r2SCAN+rVV10 predicts that C6H14Cl3N2NaO8 (P-1, No. 2) has a C 2p electron count per atom (filled states) of 2.3, a mean energy of the filled carbon 2p states measured from the valence band edge of -5.94 eV, an O 2p electron count per atom (filled states) of 5.0, a mean energy of the filled oxygen 2p states measured from the valence band edge of -4.18 eV, a N 2p electron count per atom (filled states) of 3.8 and a mean energy of the filled nitrogen 2p states measured from the valence band edge of -5.01 eV.
r2SCAN+rVV10 predicts that K3LaP2S8 (P21/c) has a S 3p electron count per atom (filled states) of 4.7 and a mean energy of the filled sulfur 3p states measured from the valence band edge of -2.04 eV.
r2SCAN meta-GGA gives K3Na2LiTeO6 (Cc, No. 9) a K 3p electron count per atom (filled states) of 6.0, a mean energy of the filled potassium 3p states measured from the valence band edge of -12.57 eV, a Te 5s electron count per atom (filled states) of 0.7, a mean energy of the filled tellurium 5s states measured from the valence band edge of -8.48 eV, a Te 5p electron count per atom (filled states) of 1.3 and a mean energy of the filled tellurium 5p states measured from the valence band edge of -4.42 eV.
r2SCAN meta-GGA predicts that UOs4B4 (I41/acd) has a B 2p electron count per atom (filled states) of 2.5 and a boron 2p band centre (filled states only, Fermi level at zero) of -5.38 eV.
r2SCAN meta-GGA predicts that Na2MgCrH6 (P4/mmm) has a Cr 3d electron count per atom (filled states) of 4.9, a chromium 3d band centre (filled states only, Fermi level at zero) of -3.06 eV, a H 1s electron count per atom (filled states) of 1.5 and a hydrogen 1s band centre (filled states only, Fermi level at zero) of -5.37 eV.
r2SCAN meta-GGA predicts that Sr3In3Sn2 (Cmcm) has an In 5s electron count per atom (filled states) of 1.4, an indium 5s band centre (filled states only, Fermi level at zero) of -5.58 eV, an In 5p electron count per atom (filled states) of 2.5, an indium 5p band centre (filled states only, Fermi level at zero) of -2.45 eV, a Sn 5s electron count per atom (filled states) of 1.4 and a tin 5s band centre (filled states only, Fermi level at zero) of -7.62 eV.
r2SCAN meta-GGA predicts that Ba3Y2MoO9 (Immm, No. 71) has an O 2p electron count per atom (filled states) of 5.0 and a mean energy of the filled oxygen 2p states measured from the valence band edge of -2.23 eV.
r2SCAN meta-GGA gives LaCoSi3 (I4mm, No. 107) a La 5d electron count per atom (filled states) of 2.4, a lanthanum 5d band centre (filled states only, Fermi level at zero) of -3.50 eV, a La 4f electron count per atom (filled states) of 0.2, a lanthanum 4f band centre (filled states only, Fermi level at zero) of -1.96 eV, a Co 3d electron count per atom (filled states) of 8.0 and a cobalt 3d band centre (filled states only, Fermi level at zero) of -1.99 eV.
r2SCAN+rVV10 gives C10H14MnN8O2 (P-1, No. 2) a N 2p electron count per atom (filled states) of 3.3, a mean energy of the filled nitrogen 2p states measured from the valence band edge of -4.63 eV, a H 1s electron count per atom (filled states) of 0.7 and a mean energy of the filled hydrogen 1s states measured from the valence band edge of -6.31 eV.
r2SCAN meta-GGA predicts that HfMn (Fd-3m, No. 227) has a Hf 5d electron count per atom (filled states) of 3.1, a hafnium 5d band centre (filled states only, Fermi level at zero) of -1.75 eV, a Mn 3d electron count per atom (filled states) of 5.7 and a manganese 3d band centre (filled states only, Fermi level at zero) of -2.68 eV.
r2SCAN+rVV10 gives YAuGeTe3 (Cmcm, No. 63) a Te 5s electron count per atom (filled states) of 1.8, a tellurium 5s band centre (filled states only, Fermi level at zero) of -11.50 eV, a Te 5p electron count per atom (filled states) of 4.4 and a tellurium 5p band centre (filled states only, Fermi level at zero) of -2.95 eV.
r2SCAN meta-GGA predicts that La3Ni2Ag4 (C2/m) has an Ag 4d electron count per atom (filled states) of 9.8 and a silver 4d band centre (filled states only, Fermi level at zero) of -5.18 eV.